Simulation summary

Q: What does LAK on r²SCAN geometries give for an H atom (no metal; nearest O at 2.59 and 3.43 Å; H at 0.747 Å) at an O vacancy with two H 3.0 Å away (charge +1; as H2; the missing O was bonded to 1 Ga and 2 Zn; the metals nearest to the vacant site are Ga at 1.8 Å, Zn at 2.6 Å, Zn at 2.8 Å, In at 3.1 Å and Ga at 3.7 Å) in low-density non-crystalline InGaZnO$_4$ (mass density 4.75 g/cm³) (remark: a learned potential made the glass; the structure isn't a minimum in HSE06; this form is never the stable one in HSE06)?
A: The local s spin magnetization inside the PAW sphere is 0.001 electrons.